crystal, case, method, remark, Rice-Wang change in the work of separation per solute atom (negative if embrittling) (solute at its most stable site on either fracture surface) [eV]
chlorine solute at the Σ11[1-10](332) symmetrical tilt grain boundary in face-centered cubic copper, one solute atom per 1.20 nm², DFT-PBEsol, only its sign in r2SCAN was checked against measurements, -3.02
Re at the Σ11 (113)[1-10] symmetric tilt grain boundary in bcc Mo, one solute atom per 0.99 nm², RPBE, only its sign in r2SCAN was checked against measurements, 0.33